Computed values

crystal, space group, system, theory, remark, result
Au3FrSe2, No. 164, "I substituting for Se (I_Se), sublattice concentration 1/12", optB88-vdW, -, calculated widest gap near the Fermi level 1.365 eV; calculated gap between filled and empty levels 0.000 eV
PdSO4, No. 15, "H substituting for O (H_O) (site 2 of 2), sublattice concentration 1/32", HSE06, doubtful, calculated widest gap near the Fermi level 2.194 eV